Computed values

clean Si(001)-2×1, band of the symmetric B-H stretch of BH2 bonded to C and Si (one mode per cell) at the reacting site after the step BH3(g) → BH2* + H* (at the two atoms of one dimer (bare Si and bare C)), 2.4 nm² cell
functional: rev-vdW-DF2
remark: the product may have lower forms
mean length of the stretching bonds: 1.206 Å